HSE06 on r2SCAN geometries run on amorphous InGaZnO4, Zn atom (bonded to 4 O; 3.09 Å from the defect) at interstitial H (charge +1; as a hydroxyl; nearest metals Ga at 2.5 Å, Zn at 2.6 Å, Zn at 2.7 Å, In at 2.7 Å and Zn at 3.1 Å) (remark: such values missed their lab check; a learned potential made the glass) finished: C_Q (e²qQ/h) of ⁶⁷Zn = 17.4 MHz